DFT results

When the (011) surface plane of ScHf5Si4 (Amm2) is calculated with r²SCAN, the surface energy γ is 2.09 J/m2.
When Zr2PdSb3 (P-4m2) is calculated with r²SCAN+rVV10, with independent particles, the k_film(193 nm) is 2.22 and the film refractive index at 193 nm is 1.43.
When AlGeTe3 (R-3) is calculated with DD-RSH-CAM with spin-orbit coupling, the theoretical bandgap is 1.55 eV.
We ran a calculation of effective masses (r²SCAN on HSE06's structure, without spin-orbit coupling) on CdZn3O4 (P3m1) and found that its vertical energy spacing from the valence band edge to the next band below is 0.00 eV.
When HfZr2N4 (Cmc21) (no spin) is calculated with r²SCAN+rVV10, the theoretical Eg (direct) is 0.56 eV.
We ran HSE06 on BaBi2O6 (P-31m) and found that its phonon thermal conductivity along a at 300 K from the BTE with HSE06 force constants is 5.56 W/m·K, its lattice thermal conductivity along the b axis at 300 K from the Boltzmann transport equation with HSE06 is 5.56 W/m·K, its phonon thermal conductivity along c at 300 K from Boltzmann transport calculations with the HSE06 hybrid functional is 2.61 W/m·K, its phonon MFP at 50% of cumulative κL at 300 K from the HSE06 Boltzmann transport equation is 25.3 nm, its direction-averaged LTC in the isotopically pure limit at 300 K (phonon BTE at the HSE06 level) is 4.59 W/m·K and its τ_4ph⁻¹/τ_tot⁻¹ for heat-carrying phonons at T = 300 K (HSE06, Boltzmann equation) is 8.0 %.
We ran r²SCAN+U on PaVO5 (Pma2) and found that its theoretical bandgap is 2.02 eV.
We ran r²SCAN+rVV10 on MgSc2O4 (Imma) and found that its incompressibility is 167 GPa.
We ran Boltzmann equation in the hybrid HSE06 on Ba6ThO8 (Fm-3m) and found that its average phonon linewidth-to-frequency ratio at 600 K from the Boltzmann transport equation with HSE06 is 21.33 %.
We ran r²SCAN's bands fitted to HSE06's (with spin-orbit coupling) on Na2ZnSiTe4 (I-42m) (temperature: 900, bands: hse06, doping: 19) and found that its bandgap of the input band structure (HSE06 with spin-orbit coupling, negative if the bands overlap) is 1.04 eV.
We ran r²SCAN+U on Mg2NiTa2O8 (C2/c) and found that its mean free path at which the normalized cumulative κph reaches 0.5 at 300 K in r²SCAN+U BTE calculations is 42.6 nm and its four-phonon contribution to the total scattering rate of heat-carrying phonons at 300 K (BTE, r2SCAN+U) is 6.0 %.
We ran r²SCAN, intrinsic part, bands filled at 300 K on Ta3NbSe2 (P4mm) and found that its SHC for spin along the spin-current direction (r2SCAN) is 592 ħ/e S/cm and its spin Hall conductivity (r2SCAN) is -595 ħ/e S/cm.